Calculated properties

When Nb2PS10 [P2_12_12] is calculated with HSE06, the theoretical single-layer band gap is 2.67 eV. We ran r2SCAN+rVV10 on PtTi2Te6 [P-31m] and found that its theoretical single-layer band gap is 0.00 eV. We ran HSE06 on NaSbF4 [P2_1/c] and found that its theoretical single-layer band gap is 5.99 eV. We ran r2SCAN+U+rVV10 on Li2WBr6 [R-3] and found that its theoretical single-layer band gap is 1.41 eV, its theoretical smallest monolayer direct gap within a single spin channel is 1.61 eV and its theoretical monolayer band gap with spin-orbit coupling is 1.39 eV. We ran r2SCAN+rVV10 on IrSe2F [P3m1] and found that its theoretical single-layer band gap is 1.73 eV and its theoretical minimum vertical band gap of the free-standing layer is 2.27 eV. We ran HSE06 on ScPaS4 [C2/m] and found that its theoretical single-layer band gap is 2.63 eV. We ran HSE06 on C2H4K2N2O5 [P21/c] and found that its theoretical single-layer band gap is 4.55 eV. We ran HSE06 on ZnMoF6 [C2/m] and found that its theoretical single-layer band gap is 2.28 eV. We ran HSE06 on PtTeSe [P2_1/m] and found that its theoretical single-layer band gap is 1.31 eV. When GaCrSe3 [P2_1/m] is calculated with HSE06, the theoretical single-layer band gap is 1.54 eV. When V3IBr7 [Cm] is calculated with HSE06, the theoretical single-layer band gap is 1.22 eV. We ran HSE06 on GeAs [C2/m] and found that its theoretical single-layer band gap is 2.18 eV. We ran HSE06 on RhBrCl2 [C2/m] and found that its theoretical single-layer band gap is 3.07 eV. When AuAsSe [Cm] is calculated with HSE06, the theoretical single-layer band gap is 1.18 eV. When Ag2ZrTe3 [P2_1/m] is calculated with HSE06, the theoretical single-layer band gap is 0.75 eV. When Bi2GeTe4 [R-3m] is calculated with HSE06, the theoretical single-layer band gap is 1.42 eV.